Computed values

ZnSb2 [P43212], (001) surface, 10.5 Å film by LDA => conduction band minimum below the vacuum level 3.83 eV
Ni5Sb2 [P-1], Au incorporated on the Ni sublattice (site 3 of 4), 1 in 20 by r2SCAN+rVV10 (remark: doubtful: the cells may differ in a second way, such as a distortion that only some of them made, so their differences needn't come from the stated change) => density of states within about 0.4 eV of the Fermi energy 0.713 states/eV per atom
SrSc2O4 (strontium scandate) [Cmcm], La incorporated on the Sr sublattice, 1 in 6 by PBEsol => theoretical max. energy gap near EF 2.631 eV, theoretical energy of the lowest unoccupied state relative to the highest occupied state 0.000 eV
Na2SrO2 [P-3m1], neutral Na vacancy, 45-atom cell, from the pure elements by optB88-vdW (remark: doubtful: it includes the strain energy of another functional's geometry) => formation enthalpy 2.51 eV
FeGa [R-3m] by vdW-DF2 (remark: doubtful: it includes the strain energy of another functional's geometry) => formation energy per atom 0.06 eV/atom
Al4N3P [Cmc21], neutral H at an interstitial site, 48-atom cell by PBEsol => total spin moment ms of the cell 1 μB, maximum local spin moment 0.164 μB
Rb2Cu2HfTe4 [C2/m], (010) surface, 8.3 Å film by HSE06 => theoretical minimum direct band gap 1.838 eV
Pt3S2Te3Se, two-dimensional crystal by PET-MAD-S 1.6 (machine-learned potential) => formation energy per atom -0.40 eV/atom
LaGa3 [C2/m], Sn incorporated on the Ga sublattice (site 3 of 3), 1 in 24 by HSE12s => density of states within about 0.4 eV of the Fermi energy 0.245 states/eV per atom
TaTi2O6 [P42/mnm], (001) slab, 8.9 Å film by HSE06 => theoretical energy gap 1.54 eV
Be2H4BNO3F2 [R3], Sn incorporated on the B sublattice, 1 in 4 by r2SCAN+rVV10 => ΔE_sub 5.29 eV
Zr3Ge [P1], neutral Zr-on-Ge antisite, 32-atom cell by HSE06 => density of states within about 0.4 eV of the Fermi energy 0.721 states/eV per atom